First-principles data

rMGGAC gives BeAl2SiAs4 (I-42m) a me* of 0.34 m0.

LDA gives Ba2CN2Cl2 (C2/m) a me* of 0.45 m0.

PBEsol predicts that SrGa2B2O7 (R32) has a me* of 0.56 m0.

r²SCAN gives Al2CTe (I-42d) a me* of 0.29 m0.

PBEsol gives MgHgZn2S4 (I-42m) a me* of 0.17 m0.

r²SCAN predicts that In2GaAl3N6 (P3m1) has a me* of 0.21 m0.

r²SCAN gives Bi4TeSO12 (C222) a me* of 0.64 m0.

r2SCAN+rVV10 gives ordered WOI2.5Br1.5 (P1) a me* of 0.37 m0.

GFN1-xTB (tight binding) predicts that Ag2CdI4 (P-42m) has a me* of 0.33 m0.

PBEsol+D3 gives Na4H2O2BrCl (Pm) a me* of 0.37 m0.

PBEsol+D3(BJ) gives AgAlTe2 (P42/m) a me* of 0.52 m0.

SCAN gives Ca2BiNbO6 (R-3) (remark: doubtful) a me* of 0.89 m0.

PBEsol predicts that Sn2Cd3STe4 (R3m) (remark: doubtful: the gap is so narrow that the bands may be inverted) has a me* of 0.18 m0.

r²SCAN gives Sn2TiO4 (P-3m1) a me* of 1.84 m0.

PBEsol gives Ba2MgO2Cl2 (C2/m) a me* of 0.38 m0.

HSE06 predicts that BaMg3O4 (Pm-3m) has a me* of 0.28 m0.

optB88-vdW gives KAgCu2Br4 (I222) a me* of 0.47 m0.

TASK predicts that AlAsO4 (I41md) has a me* of 0.37 m0.

r2SCAN+rVV10 gives MgCd4S2Se3 (R3m) a me* of 0.14 m0.

mBEEF gives NaBiSeTe (R3m) a me* of 0.18 m0.

PBEsol predicts that RaPdO3 (P63mc) has a me* of 1.23 m0.

r2SCAN+D3(BJ)-ATM gives AgNa2BiBr6 (R3) a me* of 0.80 m0.

r²SCAN predicts that MgLa2SiO6 (C2/m) has a me* of 0.69 m0.

PBEsol predicts that In2TeS4 (I4/m) has a me* of 0.28 m0.